Computed values

When HoOCl in P4/nmm is calculated with HSE06, the electronic dielectric constant is 3.89, the refractive index n is 1.97, the n_max − n_min is 0.060, the below-bandgap Fresnel reflectance is 0.107 and the high-frequency polarizability α∞ is 5.81 Å³ per formula unit.
We ran HSE06 on the Se 3d5/2 core level of chalcopyrite silver gallium diselenide and found that its binding energy below the valence band edge is 52.92 eV.